When Bi$_{2}$GePt$_{3}$ (Cmcm) is calculated with DFT (r2SCAN), the Drude plasma frequency is 4.20 eV, the Fermi-surface rms average of v$_{F}$ is 6.18 ×10⁵ m/s, the λ × ρ$_{0}$ is 18.5 ×10⁻¹⁶ Ω m², the smallest intraband plasma frequency is 4.12 eV, the largest intraband plasma frequency is 4.28 eV and the resistivity–mean free path product along the best axis is 17.7 ×10⁻¹⁶ Ω m². When BLi (P6$_{3}$/mmc) is calculated with DFT (r2SCAN), the Drude plasma frequency is 4.91 eV, the Fermi-surface rms average of v$_{F}$ is 7.53 ×10⁵ m/s, the λ × ρ$_{0}$ is 17.5 ×10⁻¹⁶ Ω m², the smallest intraband plasma frequency is 2.56 eV, the largest intraband plasma frequency is 7.71 eV and the resistivity–mean free path product along the best axis is 7.23 ×10⁻¹⁶ Ω m². We ran r²SCAN+rVV10 on ScSr$_{3}$Te$_{8}$Y$_{3}$ (R-3m) and found that its Drude plasma frequency is 2.79 eV, its Fermi-surface rms average of v$_{F}$ is 5.47 ×10⁵ m/s, its λ × ρ$_{0}$ is 35.9 ×10⁻¹⁶ Ω m², its smallest intraband plasma frequency is 2.47 eV, its largest intraband plasma frequency is 2.93 eV and its resistivity–mean free path product along the best axis is 33.6 ×10⁻¹⁶ Ω m². We ran DFT (r2SCAN) on GaIrRhSc (F-43m) and found that its Drude plasma frequency is 2.80 eV, its Fermi-surface rms average of v$_{F}$ is 6.59 ×10⁵ m/s and its λ × ρ$_{0}$ is 44.0 ×10⁻¹⁶ Ω m². When FeMnTiW (F-43m) is calculated with DFT (r2SCAN), the Drude plasma frequency is 3.62 eV, the Fermi-surface rms average of v$_{F}$ is 3.40 ×10⁵ m/s and the λ × ρ$_{0}$ is 13.5 ×10⁻¹⁶ Ω m². When SrNiGa2 (Cmcm) is calculated with DFT (r2SCAN), the Drude plasma frequency is 4.35 eV, the Fermi-surface rms average of v$_{F}$ is 5.46 ×10⁵ m/s, the λ × ρ$_{0}$ is 15.1 ×10⁻¹⁶ Ω m², the smallest intraband plasma frequency is 3.37 eV, the largest intraband plasma frequency is 4.89 eV and the resistivity–mean free path product along the best axis is 12.7 ×10⁻¹⁶ Ω m². We ran DFT (r2SCAN) on Pd$_{3}$Ti$_{2}$ (C2/m) and found that its Drude plasma frequency is 3.53 eV, its Fermi-surface rms average of v$_{F}$ is 3.14 ×10⁵ m/s, its λ × ρ$_{0}$ is 14.1 ×10⁻¹⁶ Ω m², its smallest intraband plasma frequency is 3.05 eV, its largest intraband plasma frequency is 4.06 eV and its resistivity–mean free path product along the best axis is 10.8 ×10⁻¹⁶ Ω m². When In$_{3}$Ni$_{4}$Y$_{2}$ (Cmce) is calculated with DFT (r2SCAN), the Drude plasma frequency is 3.04 eV, the Fermi-surface rms average of v$_{F}$ is 3.28 ×10⁵ m/s, the λ × ρ$_{0}$ is 18.7 ×10⁻¹⁶ Ω m², the smallest intraband plasma frequency is 2.82 eV, the largest intraband plasma frequency is 3.30 eV and the resistivity–mean free path product along the best axis is 15.6 ×10⁻¹⁶ Ω m². When NiRh$_{5}$Ta$_{6}$ (Immm) is calculated with DFT (r2SCAN), the Drude plasma frequency is 6.08 eV, the Fermi-surface rms average of v$_{F}$ is 5.52 ×10⁵ m/s, the λ × ρ$_{0}$ is 7.79 ×10⁻¹⁶ Ω m², the smallest intraband plasma frequency is 5.85 eV, the largest intraband plasma frequency is 6.21 eV and the resistivity–mean free path product along the best axis is 7.17 ×10⁻¹⁶ Ω m². We ran DFT (r2SCAN) on CuPd$_{2}$Sc$_{4}$Zn (R-3m) and found that its Drude plasma frequency is 4.59 eV, its Fermi-surface rms average of v$_{F}$ is 4.85 ×10⁵ m/s, its λ × ρ$_{0}$ is 12.1 ×10⁻¹⁶ Ω m², its smallest intraband plasma frequency is 4.55 eV, its largest intraband plasma frequency is 4.61 eV and its resistivity–mean free path product along the best axis is 12.0 ×10⁻¹⁶ Ω m². When Ba$_{6}$PtRh$_{2}$ (P-31m) is calculated with DFT (r2SCAN), the Drude plasma frequency is 2.11 eV, the Fermi-surface rms average of v$_{F}$ is 3.68 ×10⁵ m/s, the λ × ρ$_{0}$ is 42.7 ×10⁻¹⁶ Ω m², the smallest intraband plasma frequency is 1.93 eV, the largest intraband plasma frequency is 2.44 eV and the resistivity–mean free path product along the best axis is 32.2 ×10⁻¹⁶ Ω m². We ran DFT (r2SCAN) on La2Ni9Si (Cmmm) and found that its Drude plasma frequency is 2.67 eV, its Fermi-surface rms average of v$_{F}$ is 2.34 ×10⁵ m/s, its λ × ρ$_{0}$ is 18.7 ×10⁻¹⁶ Ω m², its smallest intraband plasma frequency is 2.55 eV, its largest intraband plasma frequency is 2.83 eV and its resistivity–mean free path product along the best axis is 16.2 ×10⁻¹⁶ Ω m².